r²SCAN predicts that an Pt atom inserted into amorphous Si3N4 (q = 0, average of the lowest-energy sites of the cells) (remark: this method missed its lab check; a learned potential made the glass; the guest binds to a flaw of the glass in some cells) has a first-neighbour distance of the Pt atom of 2.04 Å.